Calculated properties

SiO2 (C2), neutral O vacancy (site 4 of 5), 24-atom cell by r2SCAN → computed widest gap near the Fermi level 5.483 eV, computed gap between filled and empty levels 5.483 eV; vs measured: undoped SiO2 (quartz, P3121): band gap 9.0 eV (approximate)
Co (Fm-3m), Zn substituting for Co, 1 in 27 by PET-OMat-S (machine-learned potential) → substitution energy -0.02 eV
ordered InP₀.₄As₀.₄Sb₀.₂ (Cm), neutral vacant In site (Va_In) (site 5 of 5), 30-atom cell by LDA (remark: doubtful: the moment doesn't fit the electron count, so bands are partly filled on this k-mesh) → net spin moment of the cell 0.555 μB, largest spin moment on one atom 0.073 μB
ordered Si₀.₃₇₅Ge₀.₆₂₅ (P4̄3m) by GFN1-xTB (tight binding) → highest zone-centre vibration of the computed cell 326.9 cm⁻¹, energy of mixing from Ge and Si in the Fd-3m structure -48.16 meV/atom
Bi2InSbS2Te4, Zr substituting for Bi (site 2 of 2) in a sheet, 1 in 4 by r2SCAN (remark: doubtful) → substitution energy -2.49 eV
Sc₂AlIn₃N₆ (Cm) by PBE (remark: doubtful) → hole mass (harmonic mean over directions) 0.997 m_e
LuGaO₃(001) (C2/m), 17.9 Å film by rev-vdW-DF2 (remark: doubtful: it includes the strain energy of another functional's geometry) → surface energy 1.87 J/m2
MoSeTe (P6₃mc), 2D sheet, 1 layer by LDA (remark: doubtful) → ionization energy 5.00 eV
HgZnSSe (Pmm2), Cl substituting for Se, 1 in 8 by PBEsol → lattice constant a 3.995 Å, lattice constant b 4.082 Å, lattice constant c 5.884 Å, mean distance from the doped site to its 4 nearest neighbours 2.750 Å, change in volume per atom 1.327 %
1T-PtSe₂ (P3̄m1) by PBEsol → density of states within about 0.2 eV of the Fermi level 0.256 states/eV per atom
Y2Sc3N5 (C2/m), (100) surface, 4.8 Å film by PET-MAD-S 1.6 (machine-learned potential) → surface energy 3.23 J/m2
RhPt(101̄0) (R3̄m), 4.7 Å film by PBE → work function 5.28 eV